First-principles data

formula, space group, functional, refractive index in r2SCAN, birefringence in r2SCAN
Zr6Ta2Ir5Ag3Sn6Ge2, I-43m, "r2SCAN, on the structure from HSEsol, of the electrons alone, at long wavelengths", 4.224, 0.000
InGa4Al5Sb8As2, #3, "r2SCAN, on the structure from r2SCANh, of the electrons alone, at long wavelengths", 3.456, 0.031
NaCaBr5, #62, "r2SCAN, on the structure from HSEsol, of the electrons alone, at long wavelengths", 1.916, 0.875
Na3Li3Lu4O9, P21/m, "r2SCAN, on the structure from HSE06, of the electrons alone, at long wavelengths", 1.832, 0.188
Cd2Sn2GeTe3SeS, P3m1, "r2SCAN, on the structure from r2SCANh, of the electrons alone, at long wavelengths", 3.917, 0.660
SrGe5(P2Se6)3, #7, "r2SCAN, on the structure from r2SCAN+rVV10, of the electrons alone, at long wavelengths", 2.827, 0.245
Zr5Pt2Au3In3Sn2, #44, "r2SCAN, on the structure from HSEsol, of the electrons alone, at long wavelengths", 4.233, 0.018
SnSi, F-43m, "r2SCAN, on the structure from r2SCAN+rVV10, of the electrons alone, at long wavelengths", 3.815, 0.000
ZnMo3Se4, P1, "r2SCAN, on the structure from r2SCANh, of the electrons alone, at long wavelengths", 3.719, 0.272